{"compound": "fluorinated wurtzite ZnO(10-10) with 11.9 F/nm²", "system": "ligand transfer F* + SiH4 → H* + SiH3F, which hands H to a top Zn atom (originally bonded to 4 F and 1 O), 1.34 nm² slab cell", "method": "r2SCAN+rVV10", "remark": "the surface is metastable, as it has a lower form", "d(H–Zn) of the new bond in the product [Å]": 1.57}